Q: What does PBEsol ΔSCF on HSE06 geometries give for an O atom (bonded to 3 Al at 1.77 to 1.86 Å; 2.4 Å from the defect's centre; 2.9 Å into the amorphous Al2O3 from the interface) at an O vacancy (charge -2; 5.2 Å into the amorphous Al2O3 from the interface) in a stack of amorphous Al2O3 on amorphous SiO2 (remark: atoms' shifts narrowly missed their lab check; one small model of the interface)?
A: The ΔBE(O 1s) vs. the interior mean of defect-free amorphous Al2O3 is -0.25 eV, the initial-state component of the O 1s binding-energy shift, referenced to the average peak position inside the pristine a-Al2O3 is -0.16 eV and the final-state relaxation component of the oxygen 1s photoemission shift from the average line inside the amorphous Al2O3 before the defect is introduced is -0.09 eV.

Q: What does r2SCAN ΔSCF on r2SCAN+rVV10 geometries give for an O atom (in C2HF3O2; bonded to H and C; donating an H bond to O) of reacted CF3COOH (turned into C3H4F3O2 (with CH3 from the slab, on Si)) on a-SiO2 with 2.1 OSiMe3/nm² and 2.1 OH/nm² (coverage 0.69 per nm²) (remark: not checked against measurements; one small patch, and a learned potential made the glass; the surface is metastable, as it has a lower form; other products may be lower)?
A: The change in oxygen 1s binding energy from that of oxygen bonded to hydrogen and carbon in CF3COOH vapor is -3.42 eV, the initial-state contribution to the O 1s core-level shift relative to O bonded to H and C in gaseous CF3COOH is -2.20 eV and the final-state (screening) part of the O 1s shift relative to O bonded to H and C in gaseous CF3COOH is -1.22 eV.

Task: estimate the PBEsol ΔSCF on r2SCAN+rVV10 geometries result for an O atom (bonded to 2 H, and to Ti of the surface; donating 2 H bonds to O) of intact adsorbed H2O on pristine anatase TiO2(101) (coverage 0.86 per nm²) (remark: not checked against measurements).
Answer: O 1s binding energy shift relative to O bonded to 2 H in gas-phase H2O -0.67 eV

Q: What does HSE06 ΔSCF on r2SCAN geometries give for an O atom (of a hydroxyl; neighbours In at 2.15 Å (which has 5 O), In at 2.16 Å (5 O), In at 2.33 Å (6 O); H at 0.968 Å; 0.97 Å from the defect) at interstitial H (charge +1; as a hydroxyl; nearest metals In at 2.7 Å, In at 2.7 Å, In at 2.9 Å, Zn at 3.1 Å and In at 3.1 Å) in amorphous In-Ga-Zn oxide (In:Ga:Zn = 10:1:1) (remark: a learned potential made the glass; without the cell's charged background, about 0.2 eV higher per unit of positive charge)?
A: The O 1s chemical shift in binding energy, referenced to the average of all O sites in the defect-free film is 2.00 eV.

Task: estimate the r2SCAN ΔSCF result for an O atom (bonded to 1 Si at 1.66 Å and 3 W at 2.12 to 2.34 Å; 2.8 Å from the defect's centre; 1.5 Å outside the electrode's outer plane) at interstitial O (1.2 Å outside the electrode's outer plane) in a stack of amorphous SiO2 sandwiched between W(110) electrodes with 1.8 additional O atoms/nm² (remark: atoms' shifts narrowly missed their lab check; one small model of the interface; the stack has a lower, rebuilt form; the shift's zero is unsure by a few tenths of an eV).
Answer: O 1s binding energy minus its average over sites 3 to 5.5 Å from the metal in amorphous SiO2 without the defect -0.69 eV

Q: What does r2SCAN ΔSCF give for an O atom (bonded to 1 Si at 1.66 Å and 3 Mo at 2.20 to 2.33 Å; 3.7 Å from the defect's centre; 1.7 Å into the amorphous SiO2 from the electrode's outer plane) at interstitial C (0.3 Å outside the electrode's outer plane) in a stack of amorphous SiO2 between Mo(110) electrodes with 1.8 more O per nm² (remark: atoms' shifts narrowly missed their lab check; one small model of the interface; the stack has a lower, rebuilt form; the shift's zero is unsure by a few tenths of an eV)?
A: The O 1s binding energy minus its average over sites 3 to 5.5 Å from the metal in amorphous SiO2 without the defect is -0.62 eV.

Task: estimate the HSE06 ΔSCF result for an O atom (bonded to 1 Hf at 1.92 Å and 1 Zr at 1.97 Å with an angle of 118°; 2.6 Å from the defect's centre; 0.4 Å into the orthorhombic Hf0.5Zr0.5O2 from the interface) at an O vacancy (charge -2; 3.0 Å into the orthorhombic Hf0.5Zr0.5O2 from the interface) in a stack of o-Hf0.5Zr0.5O2(100) on a-SiO2 (remark: atoms' shifts narrowly missed their lab check; one small model of the interface; the alloy is an ordered stand-in).
Answer: O 1s BE shift vs. the same atom without the defect -0.86 eV

Task: estimate the HSE06 ΔSCF on r2SCAN geometries result for an O atom (neighbours In at 2.12 Å (which has 4 O), In at 2.15 Å (6 O), In at 2.32 Å (6 O), In at 2.35 Å (6 O); 3.56 Å from the defect) at interstitial H (charge -1; as H on metal; nearest metals In at 2.0 Å, In at 2.1 Å, In at 2.4 Å, In at 2.8 Å and In at 3.3 Å) in glassy In2O3 (remark: not checked against measurements; a learned potential made the glass; usually not the lowest form at this charge; without the cell's charged background, about 0.2 eV higher per unit of positive charge).
Answer: O 1s chemical shift in binding energy, referenced to the average of all O sites in the defect-free film 0.01 eV

Q: What does PBEsol ΔSCF on HSE06 geometries give for an O atom (bonded to 3 Al at 1.78 to 2.08 Å; 1.9 Å from the defect's centre; 2.5 Å into the amorphous Al2O3 from the interface at the C face (000-1) of 4H-SiC) at an O vacancy (charge +2; 2.1 Å into the amorphous Al2O3 from the interface at the C face (000-1) of 4H-SiC) in a stack of 4H-SiC(0001)/Al2O3 interface structure (remark: atoms' shifts narrowly missed their lab check; one small model of the interface; includes a wider rearrangement of the stack)?
A: The O 1s BE shift vs. the same atom without the defect is 0.85 eV, the initial-state contribution to the O 1s core-level shift relative to the same atom without the defect is 1.36 eV and the final-state (screening) contribution to the O 1s binding energy shift relative to the same atom in the defect-free structure is -0.51 eV.

Task: estimate the r2SCAN ΔSCF result for the O atom (of those within 4 Å) whose 1s level changes most at an O vacancy holding two H (charge 0) in amorphous In-Ga-Zn-O (In:Ga:Zn = 3:1:1) (remark: not checked against measurements; a learned potential made the glass; some sites aren't minima in HSE06; some sites include a lasting rearrangement of the glass).
Answer: O 1s core-level shift (CLS) averaged over 8 sites and referenced to the mean O binding energy in the defect-free film 0.00 eV, lowest O 1s core-level shift among 8 sites, relative to the mean O 1s binding energy of the defect-free film -0.58 eV, highest of 8 site-resolved oxygen 1s binding-energy shifts, with the oxygen mean in the defect-free film taken as zero 0.85 eV and 1-sigma scatter of the oxygen 1s core-electron binding energy shift (ΔCEBE) across 8 sites 0.55 eV

Q: What does PBEsol ΔSCF on HSE06 geometries give for an O atom (bonded to 3 Ga at 1.88 to 1.98 Å; 2.3 Å from the defect's centre; 4.1 Å into the amorphous InGaZnO4 from the interface) at N on O's site with added H (charge +5; spin moment 1 μB; 3.7 Å into the amorphous InGaZnO4 from the interface) in a stack of amorphous InGaZnO4 with an amorphous Al2O3 overlayer (remark: atoms' shifts narrowly missed their lab check; one small model of the interface; the mean of any spin-split line; includes a wider rearrangement of the stack; an unsure alignment; atoms move off their sites)?
A: The O 1s BE shift vs. the same atom without the defect is 1.11 eV.

Q: What does PBEsol ΔSCF on r2SCAN+rVV10 geometries give for a surface O atom (bonded to 4 La; 0.7 Å below the adsorbate-free surface's top heavy atom) beside intact adsorbed hexafluoroacetylacetone (enol) on pristine (0001) facet of hexagonal-phase La2O3 (coverage 0.83 per nm²) (remark: its lab check passed, but had no case like this; the substrate's O line converged slowly; a little less sure, as it converged slowly)?
A: The O 1s binding energy shift relative to the substrate peak is -0.10 eV.